Simulation summary

[HSE06 on r2SCAN geometries] amorphous In-Zn oxide (In:Zn = 1:2), O atom (bonded to 3 Zn; to 1 In and 3 Zn without the defect; 3.00 Å from the defect) at an O vacancy holding one H (charge -1; as H on metal; the missing O was bonded to 1 In and 2 Zn; nearest metals Zn at 1.8 Å, Zn at 2.0 Å, In at 2.2 Å, In at 3.2 Å and Zn at 3.3 Å) (remark: such values missed their lab check; a learned potential made the glass; it may ionize in a larger cell; metals trap two of the electrons, and in HSE06 such forms are almost never as stable as charge +1): quadrupole coupling C_Q of ¹⁷O = 4.01 MHz
[transition-state theory on rev-vdW-DF2//r2SCAN+rVV10] clean (110) facet of Mo, reaction MoOF4 → MoOF3* + F* at a full inhibitor layer of butanethiol (bound by BuSH → C4H9S* + ½ H2; 5.9 per nm²), 1.54 nm² cell, gas at 10 Pa (remark: not checked against measurements; from a constrained structure, not a true saddle; its electronic state is in doubt; the adsorbed precursor is ionized, so this holds only at about one per cell; the inhibitors move aside, over an unknown barrier; the product can fall back, so it assumes a further step that takes 1 s; the top may be a constrained point on the way into the layer; with estimated vibrations): log10 of the net rate per site in s⁻¹, ignoring competing reactions (250 °C) = -8.7, log10 of the net rate per site in s⁻¹, ignoring competing reactions (400 °C) = -6.8, log10 of the net rate per site in s⁻¹, ignoring competing reactions (550 °C) = -7.2
[HSE06 ΔSCF on r2SCAN+rVV10 geometries] pristine surface of amorphous InGaZnO4, surface O atom (bonded to Ga, Zn and In, and to Mg of the adsorbate; 1.7 Å below the adsorbate-free surface's top heavy atom) beside intact adsorbed MgCp2, coverage 0.86 per nm² (remark: its lab check passed, but had no case like this; one small patch, and a learned potential made the glass; partly dissociated, with a bond stretched by over 18%; at best metastable, as a reacted form is lower): core-level O 1s binding energy (from the vacuum level of the adsorbate-free surface, calibrated to one measured line) = 536.16 eV, core-level O 1s binding-energy shift (relative to the substrate's own line) = 0.11 eV
[DFT-HSE06] 4H-SiC, Bi at the C position (Bi(C)), on the 2b site with 4 Si neighbours at a mean 1.88 Å, with the pure elements as reservoirs (remark: not checked against measurements): formation energy with Fermi level in mid gap = 8.57 eV, most stable charge with Fermi level in mid gap = 1 e, formation energy with Fermi level at valence band top (charge +2) = 6.95 eV, formation energy with Fermi level at valence band top (charge +1) = 7.00 eV, formation energy with Fermi level at valence band top (charge 0) = 9.89 eV
[CCSD(T)//ωB97X-D3(BJ)] reaction CF3CH2CHF2(g) → CHF2CH2CF2(g) + F(g), parent molecule: 1,1,1,3,3-pentafluoropropane (remark: not checked against measurements): bond dissociation energy at 0 K = 5.40 eV
[optB88-vdW//r2SCAN+rVV10] clean (110) facet of W, reaction Et2S → C4H9S* + H* (by C-H scission; Et2S = diethyl sulfide), 1.13 nm² cell (remark: r2SCAN+rVV10 missed its lab check on barriers): activation barrier (from the adsorbed state) = 0.74 eV, transition-state energy (relative to the separated reactants) = -1.37 eV
[r2SCAN+rVV10] a single Ru adatom at a B step (with a triangular microfacet), with Al in every third site of its edge, of Ru(0001) (remark: the program warned about an electronic state; functionals disagree on its spin; the slab's magnetism may be an artefact; the added element's arrangement is assumed): energy at the step's foot relative to the terrace = -0.578 eV
[r2SCAN on HSE06 geometries] monoclinic ZrO2 (P21/c, #14), Zr-site vacancy paired with an O-site vacancy (V(Zr)–V(O)), charge -1, spin 1/2, on the O site with 3 Zr at a mean 2.09 Å, about C1 symmetry, nucleus: Zr with 7 O at 2.02 to 2.29 Å, 2.15 Å from the atom with the most spin (remark: this charge is never the stable one): quadrupole coupling eQVzz/h of ⁹¹Zr = -20.8 MHz, net spin on the atom (in its Voronoi cell) = -0.013 electrons
[r2SCAN+rVV10] amorphous La2Si2O7, reaction La-O + HF → La-F + H-O of one molecule with one La-O bond, at one 2.38 Å bond picked for a low transition state, with the attacked La bonded to 6 O, and the leaving O to 1 Si and 2 La at angles of 105° and 138° to the bond, in the product (remark: a learned potential made the glass; other bonds change too; the molecule falls apart with no barrier; the attacked bond doesn't fully break): distance from the attacked La to the leaving O = 2.58 Å, distance from the attacked La to the molecule's F = 2.71 Å, distance from the molecule's F to the transferred H = 2.31 Å, distance from the leaving O to the transferred H = 1.03 Å
[DFT-PBEsol] BaNiSn3 (I4mm, #107), r2SCAN structure: product ρλ of resistivity and mean free path (constant mean free path, along a) = 17.6 ×10⁻¹⁶ Ω m², product ρλ of resistivity and mean free path (constant mean free path, along c) = 24.9 ×10⁻¹⁶ Ω m², product ρλ of resistivity and mean free path (constant mean free path, from the conductivity's mean over directions) = 19.5 ×10⁻¹⁶ Ω m²
[DFT-r2SCAN] a-In2O3, O atom (bonded to 4 In; 3.63 Å from the defect) at interstitial H (charge +1; as a hydroxyl; nearest metals In at 2.7 Å, In at 2.7 Å, In at 2.8 Å, In at 3.1 Å and In at 3.3 Å) (remark: such values missed their lab check; a learned potential made the glass; includes a lasting rearrangement of the glass): quadrupole coupling C_Q of ¹⁷O = -2.42 MHz, field-gradient asymmetry η = 0.75
[r2SCAN ΔSCF on HSE06 geometries] non-crystalline Al2O3 layer over a non-crystalline InGaZn4O7 underlayer, O atom (bonded to 3 Al at 1.82 to 1.96 Å; 4.5 Å from the defect's centre; 5.3 Å into the amorphous Al2O3 from the interface) at an O vacancy (charge 0; 5.1 Å into the amorphous Al2O3 from the interface) in a stack (remark: atoms' shifts narrowly missed their lab check; one small model of the interface): core-level O 1s binding-energy shift (relative to the same atom without the defect) = -0.03 eV